r2SCAN+U predicts that Ag2AuNpCl8 (P-1) has a mean net atomic charge of Ag from Bader analysis of 0.63 e, a mean net atomic charge of Au from Bader analysis of 0.70 e, a mean net atomic charge of Np from Bader analysis of 2.35 e and a mean net atomic charge of Cl from Bader analysis of -0.54 e.

r²SCAN predicts that Zr₂Co₃ (Fdd2, #43) has a mean net atomic charge of Zr from Bader analysis of 1.42 e and a mean net atomic charge of Co from Bader analysis of -0.95 e.

r²SCAN predicts that Nb2NiB2 (Cmmm) has a mean net atomic charge of Nb from Bader analysis of 1.28 e, a mean net atomic charge of Ni from Bader analysis of -0.67 e and a mean net atomic charge of B from Bader analysis of -0.94 e.

r2SCAN+rVV10 predicts that Sc₂CBr₂ (P3̄m1, #164) has a mean net atomic charge of Sc from Bader analysis of 1.79 e, a mean net atomic charge of C from Bader analysis of -2.19 e and a mean net atomic charge of Br from Bader analysis of -0.69 e.

r2SCAN+rVV10 gives C₈H₁₀Cl₂N₆Zn (C2/c, #15) a mean net atomic charge of Zn from Bader analysis of 1.19 e, a mean net atomic charge of C from Bader analysis of 0.69 e, a mean net atomic charge of N from Bader analysis of -1.32 e, a mean net atomic charge of H from Bader analysis of 0.26 e and a mean net atomic charge of Cl from Bader analysis of -0.69 e.

r²SCAN predicts that Cu2NiSnSe4 (P1) has a mean net atomic charge of Cu from Bader analysis of 0.44 e, a mean net atomic charge of Ni from Bader analysis of 0.59 e, a mean net atomic charge of Sn from Bader analysis of 1.19 e and a mean net atomic charge of Se from Bader analysis of -0.66 e.

r²SCAN predicts that Ra₃ZnGe₂O₈ (P3̄m1, #164) has a mean net atomic charge of Ra from Bader analysis of 1.64 e, a mean net atomic charge of Zn from Bader analysis of 1.42 e, a mean net atomic charge of Ge from Bader analysis of 2.35 e and a mean net atomic charge of O from Bader analysis of -1.38 e.

r²SCAN gives LaMg2AgAu4 (R-3m) a mean net atomic charge of La from Bader analysis of 1.70 e, a mean net atomic charge of Mg from Bader analysis of 1.59 e, a mean net atomic charge of Ag from Bader analysis of -0.02 e and a mean net atomic charge of Au from Bader analysis of -1.22 e.

r²SCAN gives Ho₇Au₂Te₂ (C2/m, #12) a mean net atomic charge of Ho from Bader analysis of 1.22 e, a mean net atomic charge of Au from Bader analysis of -2.67 e and a mean net atomic charge of Te from Bader analysis of -1.61 e.

r²SCAN gives ErBi₂O₄I (P4/mmm, #123) a mean net atomic charge of Er from Bader analysis of 2.26 e, a mean net atomic charge of Bi from Bader analysis of 1.83 e, a mean net atomic charge of O from Bader analysis of -1.32 e and a mean net atomic charge of I from Bader analysis of -0.65 e.

r²SCAN gives Sr₃Mg₄Ag₄ (Immm, #71) a mean net atomic charge of Sr from Bader analysis of 1.31 e, a mean net atomic charge of Mg from Bader analysis of 1.17 e and a mean net atomic charge of Ag from Bader analysis of -2.16 e.

r²SCAN gives Fr₂Ba₂(CO₃)₃ (I2₁3, #199) a mean net atomic charge of Fr from Bader analysis of 0.91 e, a mean net atomic charge of Ba from Bader analysis of 1.68 e, a mean net atomic charge of C from Bader analysis of 2.30 e and a mean net atomic charge of O from Bader analysis of -1.34 e.